Computed values

[HSE] CoAl3 in Cmcm, neutral Al vacancy (12-fold site), 24-atom cell (remark: doubtful: the cells may be in different spin or electronic states, so their differences needn't come from the stated change): density of states within about 0.4 eV of the Fermi level = 0.201 states/eV per atom
[HISS] rhombohedral KUF₆ (potassium uranium fluoride) in R-3, (11-20) surface, film thickness 7.7 Å: computed band gap = 6.1 eV
[LDA] monoclinic ordered Si₀.₈₇₅Ge₀.₁₂₅ in Cm (remark: doubtful: it includes the strain energy of another functional's geometry): energy of mixing from Si and Ge in the P63/mmc structure = 5.916 meV/atom
[SOGGA] rock-salt ScS: density of states within about 0.4 eV of the Fermi level = 0.520 states/eV per atom